DFT results

N2O* → NO* + N* on Ir(111) at a MeCp precoverage of 1.9 nm⁻² (1.61 nm² cell) was studied in rev-vdW-DF2 (remark: the barrier may be too high, as the path starts above the reactants' lowest state), where its N-N distance in the transition state (breaking bond) equals 1.73 Å, its magnitude of the transition state's imaginary frequency (rigid slab) equals 40 cm-1, its net Bader charge on the adsorbate in the transition state equals -0.77 e and its zero-point correction to the forward barrier equals -0.03 eV.
N2O* → NO* + N* on acac-precovered Rh(111) (1.9 acac/nm²) (1.57 nm² cell, acac: acetylacetonate) was studied in rev-vdW-DF2, where its N-N distance in the transition state (breaking bond) equals 1.61 Å, its magnitude of the transition state's imaginary frequency (rigid slab) equals 343 cm-1, its net Bader charge on the adsorbate in the transition state equals -0.98 e and its zero-point correction to the forward barrier equals -0.05 eV.